According to GGA-PBEsol, complex of one Pd atom on an Al site and one Al vacancy in Pd<sub>2</sub>Al<sub>3</sub> (P-3m1, no. 164) (remark: the same calculation in r2SCAN missed its lab check on diffusion in compounds; its lowest form is 2 × Al vacancy plus Pd interstitial; a lower path may exist) has a migration barrier counted from the lowest metastable state on its path (along c) of 1.00 eV and a saddle-point energy relative to the unreconstructed defect (along c) of 0.91 eV.

According to GGA-PBEsol, the Si-terminated fluorite CoSi<sub>2</sub>(111)/Cl/Si-terminated fluorite CoSi<sub>2</sub>(111) junction with 3.3 Cl atoms/nm² (layers listed bottom to top, parallel close-packed rows, the two electrodes aligned) (remark: the same calculation in r2SCAN missed its lab check; an idealized interface; the parted faces rebuild; a lower structure may exist) has a work of separation (at the weakest cut) of 1.84 J/m².

According to transition-state theory on r2SCAN-D4//PBE0-D3(BJ), the gas-phase reaction GeH4 + NH3 → GeH3(NH2) + H2 (remark: not checked against measurements; the barrier from the reactants' complex may be much higher) has a log10 of the rate per molecule in s⁻¹ under 100 Pa of the co-reactant (200 °C) of -18.4, a log10 of the rate per molecule in s⁻¹ under 100 Pa of the co-reactant (300 °C) of -14.5 and a log10 of the rate per molecule in s⁻¹ under 100 Pa of the co-reactant (400 °C) of -11.7.

At the CCSD(T)//ωB97X-D3(BJ) level, gaseous iPr (name: isopropyl radical) (remark: more diffuse functions might bind the anion more; the ion is at best metastable) shows an adiabatic electron affinity of -0.23 eV.

According to PBEsol + Landauer transport, the junction between the nitrogen-terminated (111) face of rock-salt TaN and the (111) face of face-centered cubic aluminum (lower crystal first, 13:16 ratio of surface cells, max. strain 0.4%, 14° between close-packed directions of adjacent crystals) (remark: the same calculation in r2SCAN missed its lab check on sharp joins of pure metals; an idealized interface) has a specific resistance of 2.99 fΩ m², a mean electron reflection probability (incident from the lower TaN) of 83.5 %, a mean electron reflection probability (incident from the upper Al) of 81.4 % and a Landauer conductance per area of 0.2757 ×10¹⁵ S/m².

At the r2SCAN+rVV10 level, cobalt-doped Hf<sub>0.5</sub>Zr<sub>0.5</sub>O<sub>2</sub> in the polar Pca2_1 phase, Co on 3.12% of cation sites with compensating V_O on 1.56% of O sites (0 GPa, Zr<sub>16</sub>Hf<sub>15</sub>CoO<sub>63</sub> quasirandom supercell, single configuration) shows a density of 8.064 g/cm³ and an effective polar phonon frequency of 306 cm-1.

According to B2GP-PLYP-D3(BJ)//ωB97X-D3(BJ), the gas-phase dissociative electron attachment e⁻ + MoCl2(OEt) → MoCl(OEt) + Cl⁻ (remark: not checked against measurements) has a thermochemical threshold energy at 0 K of 0.76 eV.

According to r2SCAN+rVV10, a vacuum-separated Hf<sub>0.5</sub>Zr<sub>0.5</sub>O<sub>2</sub> (-101) slab containing 8 cation layers and constructed from the monoclinic structure (space group P21/c) (Hf/Zr alternating plane by plane, after adsorption of 4 H<sub>2</sub>O per side per 35 Å² cell) (remark: not checked against measurements; some molecules are loosely bound and turn easily; sensitive to the arrangement of H; the k-mesh can miss a band edge) has an ionisation energy (mean of both faces) of 6.96 eV, an electron affinity (mean of both faces) of 2.61 eV and a calculated band gap (counting any surface states) of 4.35 eV.

According to transition-state theory on r2SCAN+rVV10, the reaction O-H* + Hf(NMe2)4 → O-Hf(NMe2)3* + HNMe2 (Hf(NMe2)4 = tetrakis(dimethylamido)hafnium) at a full inhibitor layer of butanoic acid (bound by nPrCOOH + OH* → C4H7O2* + H2O; 3.4 per nm²), less one molecule per cell, on non-crystalline SiO<sub>2</sub> with 4.1 surface OH groups per square nanometer (surface cell area 1.45 nm², p = 10 Pa) (remark: not checked against measurements; from a constrained structure, not a true saddle; one patch of a glass that a learned potential made; the slab has a lower form; the true top may be higher; with estimated vibrations) has a log10 of the net rate per site in s⁻¹, ignoring competing reactions (150 °C) of 3.0, a log10 of the net rate per site in s⁻¹, ignoring competing reactions (250 °C) of 1.5 and a log10 of the net rate per site in s⁻¹, ignoring competing reactions (350 °C) of 0.4.

At the harmonic transition-state theory on RPBE//rev-vdW-DF2 level, the reaction TaCp(CO)4* → TaCp(CO)3* + CO* on Si-terminated TaSi2(10-12) (remark: the surface itself rearranges; no saddle, and the path may rise further) shows a log10 of the backward rate constant in s⁻¹ (300 °C, per site at unit coverages) of -8.3.

At the RPBE on rescaled r2SCAN geometries level, the F-F pair (F off-centre on a vacant Al site) in Al (Fm-3m) (108-site supercell, 2.56 Å apart, on lattice sites 2.82 Å apart, sharing no host neighbours, one F beside 2 Al, one F beside 3 Al) (remark: the same calculation in r2SCAN missed its lab check on indium's pairs in Cu and Ag; takes r2SCAN's k-mesh correction, which is too large for this functional; may include binding to the vacancy beside F; the interaction reaches far, so further shells and periodic images may matter) shows a binding energy (positive if they attract) of 0.777 eV.

According to HSE, the As–vacancy complex (AsSi–VC) in 4H-silicon carbide (P6<sub>3</sub>mc, no. 186) (lowest-energy structure taken separately for each charge) (remark: not checked against measurements) has a change in formation energy at a hydrostatic volume change of -1.5% (charge 0) of 19 meV, a change in formation energy at a hydrostatic volume change of +1.5% (charge 0) of -30 meV, a change in formation energy at +2% biaxial strain in the (001) plane (charge 0) of -18 meV, a change in formation energy at -1% strain under uniaxial stress along [100] in the most favourable orientation (charge 0) of -165 meV and a change in formation energy at +1% strain under uniaxial stress along [100] in the most favourable orientation (charge 0) of -78 meV.